When Be substituting for Hf in amorphous Hf41Si11N48 (unweighted average over sites) is calculated with r2SCAN (remark: a learned potential made the glass), the atomic magnetic moment of Be is 0 μ_B and the nearest-neighbor distance of Be is 1.65 Å.